At the PBEsol level, the step along [0001] on the (10-10) surface of Ru (P63/mmc) (unreconstructed, terrace ending in a close pair of planes, one layer high, from the vicinal (2-1-10) surface with terraces 4.0 Å wide, lowest-energy edge termination in PBEsol, whose least coordinated atom is Ru with 7 neighbours, mean over the Ru atoms with 7 neighbours within 3.15 Å) shows a displacement u_⊥ from the bulk lattice site (normal to the vicinal plane, positive outwards) of -0.10 Å, an average bond length change relative to bulk of -1.4 % and an occupied d-band center relative to the Fermi level of -2.48 eV.
According to PBEsol, the step along [011] on the Al-ended (100) surface of NiAl (Pm-3m) (unreconstructed, one layer high, from the vicinal (2 -1 1) surface with terraces 4.0 Å wide, third lowest-energy edge termination in PBEsol at midway chemical potentials, whose least coordinated atom is Al with 4 neighbours, with 1 more Al atom per period than the crystal and its terraces would have, for the Ni atom with 11 neighbours within 2.98 Å) has a displacement u_⊥ from the bulk lattice site (normal to the vicinal plane, positive outwards) of -0.12 Å, an average bond length change relative to bulk of -1.5 % and an occupied d-band center relative to the Fermi level of -2.47 eV.
According to PBEsol, the open step edge parallel to [112̄] between (111) terraces of cobalt disilicide (CoSi₂) (fluorite structure, unreconstructed, terrace ending in a whole Si-Co-Si layer, one layer high, from the vicinal (375) surface with terraces 9.4 Å wide, third lowest-energy edge termination in PBEsol at midway chemical potentials, whose least coordinated atom is Co with 4 neighbours, with 1 fewer Si atom per period than the crystal and its terraces would have, mean over the Si atoms with 7 neighbours within 2.76 Å) has a displacement u_⊥ from the bulk lattice site (normal to the vicinal plane, positive outwards) of -0.05 Å and an average bond length change relative to bulk of -1.1 %.
According to PBEsol, the [11̄0] step on the (110) surface of molybdenum disilicide (MoSi₂) (C11b structure, unreconstructed, one layer high, from the vicinal (2 2 -1) surface with terraces 15.6 Å wide, third lowest-energy edge termination in PBEsol at midway chemical potentials, whose least coordinated atom is Mo with 5 neighbours, with 1 fewer Si atom per period than the crystal and its terraces would have, for the Si atom with 9 neighbours within 3.13 Å) has a displacement u_⊥ from the bulk lattice site (normal to the vicinal plane, positive outwards) of 0.12 Å and an average bond length change relative to bulk of 0.5 %.
According to r2SCAN, the (211) facet of iridium (Ir) (Fm3̄m) (15.7 Å slab model cut between planes separated by 0.78 Å, positions optimized in a (1×1) cell, iridium site 0.72 Å deeper than the outermost atom) has an outward relaxation relative to the bulk-terminated position of -0.08 Å, a magnitude of the lateral shift from the unrelaxed bulk position of 0.01 Å, a net Bader charge of -0.01 e and a nearest-neighbor Ir-Ir distance of 2.629 Å.
According to PBEsol, the [011] step on the (100) surface of copper (Cu) (Fm3̄m) (vicinal (7 1̄ 1), 8.8 Å terraces, step height 1 ML, no reconstruction, avg. over Cu sites with CN = 8 for r_cut = 3.03 Å) has a displacement u_⊥ from the bulk lattice site (normal to the vicinal plane, positive outwards) of -0.04 Å, an average bond length change relative to bulk of -1.0 % and an occupied d-band center relative to the Fermi level of -2.46 eV.
According to r2SCAN, AlIr(110) (Pm3̄m) (16.9 Å thick slab, relaxed (1×1) surface cell, cleaved between planes 2.12 Å apart, both surfaces terminated by Ir and Al, Ir atom 0.22 Å below the topmost atom) has an outward relaxation relative to the bulk-terminated position of -0.10 Å, a magnitude of the lateral shift from the unrelaxed bulk position of 0.00 Å, a net Bader charge of -2.25 e and a nearest Ir–Al separation of 2.48 Å.
At the r2SCAN level, the (110) facet of gallium antimonide (GaSb) (F4̄3m) (19.5 Å thick slab, relaxed (1×1) surface cell, cleaved between planes 2.17 Å apart, both surfaces terminated by Ga and Sb, Ga atom 0.77 Å below the topmost atom) shows an outward relaxation relative to the bulk-terminated position of -0.51 Å, a magnitude of the lateral shift from the unrelaxed bulk position of 0.45 Å, a net Bader charge of 0.32 e and a nearest Ga–Sb separation of 2.621 Å.
At the r2SCAN level, the (110) facet of titanium trialuminide (TiAl₃) (I4/mmm) (D022 structure, 16.2 Å slab, relaxed in the 1×1 cell, cut between atomic planes 1.35 Å apart, with Al outermost on one side and Ti and Al on the other, on the side cut with Ti and Al outermost, for the Al atom 2.27 Å below the outermost atom) (remark: may depend on the slab's thickness; r2SCAN probably overstates the clean faces' magnetism) shows an outward relaxation relative to the bulk-terminated position of 0.19 Å, a magnitude of the lateral shift from the unrelaxed bulk position of 0.76 Å, a net Bader charge of -0.20 e and a nearest-neighbor Al-Al distance of 2.552 Å.
At the r2SCAN level, the (0001) facet of bismuth (Bi) (R3̄m) (A7 structure, 16.6 Å slab, relaxed in the 1×1 cell, cut between atomic planes 2.53 Å apart, for the outermost Bi atom) shows an outward relaxation relative to the bulk-terminated position of 0.03 Å, a magnitude of the lateral shift from the unrelaxed bulk position of 0.00 Å, a net Bader charge of -0.02 e and a nearest-neighbor Bi-Bi distance of 3.071 Å.
At the r2SCAN level, the (210) facet of ruthenium aluminide (RuAl) (Pm3̄m) (Ru termination, Al site 0.55 Å deeper than the outermost atom, 16.0 Å slab with Al-terminated back face, cleaved at a 0.67 Å interplanar gap, geometry optimized with 1×1 periodicity) (remark: r2SCAN probably overstates the clean faces' magnetism) shows an outward relaxation relative to the bulk-terminated position of -0.05 Å, a magnitude of the lateral shift from the unrelaxed bulk position of 0.03 Å, a net Bader charge of 1.62 e, a nearest Al–Ru separation of 2.531 Å and a magnetic moment on the atom of 0.04 μ_B.
At the PBEsol level, the step along [1-10] on the (110) surface of Mo (Im-3m) (unreconstructed, one layer high, from the vicinal (9 9 -2) surface with terraces 14.1 Å wide, mean over the Mo atoms with 10 neighbours within 3.25 Å) shows a displacement u_⊥ from the bulk lattice site (normal to the vicinal plane, positive outwards) of -0.09 Å, an average bond length change relative to bulk of -1.3 % and an occupied d-band center relative to the Fermi level of -2.33 eV.
According to PBEsol, the [010] step on the (100) surface of rhodium metal (Rh) (Fm3̄m) (unreconstructed monolayer-high step modeled by a (701) vicinal slab with 13.2 Å terraces, at the Rh site having 9 neighbors within a radius of 3.20 Å) has a displacement u_⊥ from the bulk lattice site (normal to the vicinal plane, positive outwards) of -0.01 Å, an average bond length change relative to bulk of -0.8 % and an occupied d-band center relative to the Fermi level of -2.61 eV.
According to r2SCAN, the (100) facet of BTO (BaTiO₃) (P4mm) (tetragonal perovskite structure, 15.9 Å slab, relaxed in the 1×1 cell, cut between atomic planes 1.99 Å apart, with Ti and O outermost on one side and Ba and O on the other, on the side cut with Ba and O outermost, for the Ba atom 0.03 Å below the outermost atom) (remark: in r2SCAN the structure is unstable, or nearly so, even before it's strained; may depend on the slab's thickness) has an outward relaxation relative to the bulk-terminated position of -0.08 Å, a magnitude of the lateral shift from the unrelaxed bulk position of 0.02 Å, a net Bader charge of 1.56 e and a nearest Ba–O separation of 2.711 Å.
At the r2SCAN level, the (112̄0) facet of tungsten carbide (WC) (P6̄m2) (WC-type structure, 16.0 Å slab, relaxed in the 1×1 cell, cut between atomic planes 1.46 Å apart, with W and C outermost on both sides, for the W atom 1.35 Å below the outermost atom) (remark: r2SCAN probably overstates the clean faces' magnetism) shows an outward relaxation relative to the bulk-terminated position of 0.00 Å, a magnitude of the lateral shift from the unrelaxed bulk position of 0.00 Å, a net Bader charge of 1.54 e, a nearest W–C separation of 2.147 Å and a magnetic moment on the atom of 0.00 μ_B.
At the r2SCAN level, the (100) facet of scandium trialuminide (Al₃Sc) (Pm3̄m) (L12 structure, 16.3 Å slab, relaxed in the 1×1 cell, cut between atomic planes 2.04 Å apart, with Al and Sc outermost on one side and Al on the other, on the side cut with Al and Sc outermost, for the outermost Sc atom) shows an outward relaxation relative to the bulk-terminated position of 0.05 Å, a magnitude of the lateral shift from the unrelaxed bulk position of 0.00 Å, a net Bader charge of 1.31 e and a nearest Sc–Al separation of 2.891 Å.
According to r2SCAN, the (110) surface of PtAl2 (Fm-3m) (fluorite-type structure, 16.7 Å slab, relaxed in the 1×1 cell, cut between atomic planes 2.09 Å apart, with Pt and Al outermost on both sides, for the Al atom 2.03 Å below the outermost atom) has an outward relaxation relative to the bulk-terminated position of -0.01 Å, a magnitude of the lateral shift from the unrelaxed bulk position of 0.02 Å, a net Bader charge of 1.97 e and a nearest Al–Pt separation of 2.498 Å.
At the PBEsol level, a kink in the B step (close-packed, with a triangular microfacet) on the (111) surface of Pt (Fm-3m) (unreconstructed, from the vicinal (17 19 9) surface with kinks 12.5 Å apart and terraces 8.0 Å wide, mean over the Pt atoms with 11 neighbours within 3.32 Å) shows a displacement u_⊥ from the bulk lattice site (normal to the vicinal plane, positive outwards) of 0.14 Å, an average bond length change relative to bulk of 0.5 % and an occupied d-band center relative to the Fermi level of -3.12 eV.
At the r2SCAN level, the (311) facet of titanium nitride (TiN) (Fm3̄m) (15.3 Å slab, relaxed (1×1) cell, cleaved between planes 0.64 Å apart, N- and Ti-terminated faces, Ti atom 2.39 Å below the topmost atom of the Ti-terminated face) (remark: r2SCAN probably overstates the clean faces' magnetism) shows an outward relaxation relative to the bulk-terminated position of -0.02 Å, a magnitude of the lateral shift from the unrelaxed bulk position of 0.04 Å, a net Bader charge of 1.75 e, a nearest Ti–N separation of 2.096 Å and a magnetic moment on the atom of 0.00 μ_B.
At the r2SCAN level, the (0001) facet of aluminum oxide (Al₂O₃) (R3̄c) (corundum lattice, 17.3 Å slab model relaxed with 1×1 periodicity, cleavage through a 0.48 Å gap between atomic layers, outermost layer Al on each side, Al atom 1.28 Å deeper than the outermost atom) shows an outward relaxation relative to the bulk-terminated position of 0.19 Å, a magnitude of the lateral shift from the unrelaxed bulk position of 0.00 Å, a net Bader charge of 2.52 e and a nearest Al–O separation of 1.886 Å.
According to PBEsol, the [001] step on the (110) surface of tantalum (Ta) (Im3̄m) (unreconstructed monolayer-high step modeled by a (210) vicinal slab with 7.0 Å terraces, at the Ta site having 8 neighbors within a radius of 3.41 Å) has a displacement u_⊥ from the bulk lattice site (normal to the vicinal plane, positive outwards) of -0.28 Å, an average bond length change relative to bulk of -3.6 % and an occupied d-band center relative to the Fermi level of -1.57 eV.
According to r2SCAN, the (210) facet of silicon (Si) (Fd3̄m) (slab thickness 18.2 Å, 1×1 surface unit cell, geometry optimized, interplanar distance at the cut 0.61 Å, uppermost Si atom) has an outward relaxation relative to the bulk-terminated position of -0.13 Å, a magnitude of the lateral shift from the unrelaxed bulk position of 0.75 Å, a net Bader charge of 0.19 e and a nearest-neighbor Si-Si distance of 2.335 Å.
According to PBEsol, B-steps, running along a close-packed direction with triangular microfacets, on the (111) surface of aluminum (Al) (Fm3̄m) (unreconstructed monolayer-high step modeled by a (331) vicinal slab with 5.7 Å terraces, at the Al site having 11 neighbors within a radius of 3.41 Å) has a displacement u_⊥ from the bulk lattice site (normal to the vicinal plane, positive outwards) of 0.07 Å and an average bond length change relative to bulk of -0.1 %.
At the r2SCAN level, the (0001) surface of TaN (P-6m2) (WC-type structure, 17.3 Å slab, relaxed in the 1×1 cell, cut between atomic planes 1.44 Å apart, with Ta outermost on one side and N on the other, on the side cut with N outermost, for the outermost N atom) (remark: r2SCAN probably overstates the clean faces' magnetism) shows an outward relaxation relative to the bulk-terminated position of -0.32 Å, a magnitude of the lateral shift from the unrelaxed bulk position of 0.00 Å, a net Bader charge of -1.25 e and a nearest N–Ta separation of 1.987 Å.
According to r2SCAN, the (110) facet of tantalum carbide (TaC) (Fm3̄m) (15.8 Å thick slab, relaxed (1×1) surface cell, cleaved between planes 1.58 Å apart, both surfaces terminated by Ta and C, Ta atom 0.19 Å below the topmost atom) (remark: may depend on the slab's thickness; r2SCAN probably overstates the clean faces' magnetism) has an outward relaxation relative to the bulk-terminated position of -0.18 Å, a magnitude of the lateral shift from the unrelaxed bulk position of 0.00 Å, a net Bader charge of 1.60 e and a nearest Ta–C separation of 2.09 Å.
According to r2SCAN, the (110) facet of silver (Ag) (Fm3̄m) (16.0 Å slab model cut between planes separated by 1.45 Å, positions optimized in a (1×1) cell, silver site 1.32 Å deeper than the outermost atom) has an outward relaxation relative to the bulk-terminated position of 0.02 Å, a magnitude of the lateral shift from the unrelaxed bulk position of 0.00 Å, a net Bader charge of -0.01 e and a nearest-neighbor Ag-Ag distance of 2.839 Å.
At the r2SCAN level, the (111) surface of CoAl (Pm-3m) (16.3 Å slab, relaxed in the 1×1 cell, cut between atomic planes 0.81 Å apart, with Al outermost on one side and Co on the other, on the side cut with Co outermost, for the Al atom 2.36 Å below the outermost atom) (remark: r2SCAN probably overstates the clean faces' magnetism) shows an outward relaxation relative to the bulk-terminated position of -0.04 Å, a magnitude of the lateral shift from the unrelaxed bulk position of 0.00 Å, a net Bader charge of 2.02 e, a nearest Al–Co separation of 2.363 Å and a magnetic moment on the atom of 0.00 μ_B.
At the r2SCAN level, the (210) facet of sodium chloride (NaCl) (Fm3̄m) (slab thickness 16.3 Å, 1×1 surface unit cell, geometry optimized, interplanar distance at the cut 1.25 Å, mixed Na/Cl termination on both faces, Cl at depth 1.34 Å from the uppermost atom) shows an outward relaxation relative to the bulk-terminated position of -0.04 Å, a magnitude of the lateral shift from the unrelaxed bulk position of 0.03 Å, a net Bader charge of -0.88 e and a nearest Cl–Na separation of 2.653 Å.